Computed values

Q: What does hybrid DFT (HSE06) give for the (110) surface of IrCo4Al5 [P4/mmm] (6.1 Å film)?
A: The electronic DOS in a window of about ±0.2 eV centered on the Fermi energy is 0.379 states/eV per atom.

Q: What does DFT (r2SCAN) give for a LaFeSn3(100) slab [#107] (7.0 Å thick)?
A: The electronic DOS in a window of about ±0.2 eV centered on the Fermi energy is 0.507 states/eV per atom, the spin polarization near EF is -43.50 % and the largest single-site spin moment (m_max) is 2.750 μ_B.

Task: estimate the mBEEF result for the (10-10) surface of IrAl6Si2 [P-62m] (11.5 Å film).
Answer: electronic DOS in a window of about ±0.2 eV centered on the Fermi energy 0.247 states/eV per atom

Q: What does DFT-LDA give for a Fe2Co3Ge(10-10) slab [#164] (13.8 Å thick)?
A: The electronic DOS in a window of about ±0.2 eV centered on the Fermi energy is 1.020 states/eV per atom, the spin polarization near EF is -48.37 % and the largest single-site spin moment (m_max) is 2.716 μ_B.

Task: estimate the OFR2 result for LaYCo2 [#38].
Answer: electronic DOS in a window of about ±0.2 eV centered on the Fermi energy 0.974 states/eV per atom and mean Fermi velocity ⟨vF⟩ 1.762 10⁵ m/s

Task: estimate the GAM result for a HfPo(001) slab [#225] (11.9 Å thick).
Answer: electronic DOS in a window of about ±0.2 eV centered on the Fermi energy 0.940 states/eV per atom

Q: What does DFT-LDA give for the (100) surface of Ti5In2Sn [I4/mmm] (10.3 Å film)?
A: The electronic DOS in a window of about ±0.2 eV centered on the Fermi energy is 1.203 states/eV per atom.

Task: estimate the DFT (PBEsol) result for a B1 zirconium(III) nitride(001) slab (11.4 Å thick).
Answer: electronic DOS in a window of about ±0.2 eV centered on the Fermi energy 0.345 states/eV per atom

Q: What does HISS+SOC give for a TaPd2(100) slab [#71] (7.1 Å thick)?
A: The electronic DOS in a window of about ±0.2 eV centered on the Fermi energy is 0.571 states/eV per atom.

Q: What does r²SCAN+SOC give for the (111) surface of RhPt3 [Pm-3m] (4.5 Å film) (remark: doubtful)?
A: The electronic DOS in a window of about ±0.2 eV centered on the Fermi energy is 1.870 states/eV per atom.

Task: estimate the HISS result for a BaFeSi3(100) slab [#107] (10.6 Å thick).
Answer: electronic DOS in a window of about ±0.2 eV centered on the Fermi energy 0.158 states/eV per atom, spin polarization near EF 12.28 % and largest single-site spin moment (m_max) 2.802 μ_B

Task: estimate the hybrid DFT (HSE06) result for the (11-20) surface of ZrNbCAs [P-3m1] (8.4 Å film).
Answer: electronic DOS in a window of about ±0.2 eV centered on the Fermi energy 0.197 states/eV per atom

Q: What does DFT (PBEsol) give for a (11-20) film of SrAu2AgAl2 (about 9 Å thick, with Mg for the outermost Ag) (remark: doubtful)?
A: The electronic DOS in a window of about ±0.2 eV centered on the Fermi energy is 0.417 states/eV per atom.

Task: estimate the r²SCAN+rVV10 result for a 2D sheet of Zr2TiTe6 [#12] (layer number N = 1).
Answer: electronic DOS in a window of about ±0.2 eV centered on the Fermi energy 0.306 states/eV per atom

Task: estimate the DFT (r2SCAN) result for a Mn3Al2B2(100) slab [#65] (7.1 Å thick).
Answer: electronic DOS in a window of about ±0.2 eV centered on the Fermi energy 0.408 states/eV per atom, spin polarization near EF -5.12 % and largest single-site spin moment (m_max) 3.997 μ_B

Task: estimate the optB88-vdW result for the (100) surface of ScRh2Si [I4/mmm] (8.2 Å film).
Answer: electronic DOS in a window of about ±0.2 eV centered on the Fermi energy 0.450 states/eV per atom

Q: What does optB88-vdW give for a SrAu2AgZn2(10-10) slab [#164] (3.9 Å thick) (remark: doubtful)?
A: The electronic DOS in a window of about ±0.2 eV centered on the Fermi energy is 0.244 states/eV per atom.

Task: estimate the DFT (r2SCAN) result for a SnGe2(001) slab [#63] (6.9 Å thick hydrogen-passivated film).
Answer: electronic DOS in a window of about ±0.2 eV centered on the Fermi energy 0.034 states/eV per atom

Task: estimate the hybrid DFT (HSE06) result for Y2GeSb [Cmcm].
Answer: electronic DOS in a window of about ±0.2 eV centered on the Fermi energy 0.281 states/eV per atom

Task: estimate the hybrid DFT (HSE06) result for a SrMgZn(11-20) slab [#187] (7.2 Å thick) (remark: doubtful).
Answer: electronic DOS in a window of about ±0.2 eV centered on the Fermi energy 0.682 states/eV per atom

Task: estimate the r²SCAN+rVV10 result for the (100) surface of MgYAl4 [Immm] (8.9 Å film).
Answer: electronic DOS in a window of about ±0.2 eV centered on the Fermi energy 0.505 states/eV per atom

Task: estimate the WC result for a (10-10)-oriented film of CaAuSb (approximately 8 Å thick, with Hg on the outermost Au sites).
Answer: electronic DOS in a window of about ±0.2 eV centered on the Fermi energy 0.591 states/eV per atom

Task: estimate the rMS-RPBEl result for an AuHf(001) slab [#129] (18.8 Å thick).
Answer: electronic DOS in a window of about ±0.2 eV centered on the Fermi energy 0.578 states/eV per atom

Task: estimate the v2-sregTM result for a HfCu2(110) slab [#139] (11.5 Å thick).
Answer: electronic DOS in a window of about ±0.2 eV centered on the Fermi energy 0.452 states/eV per atom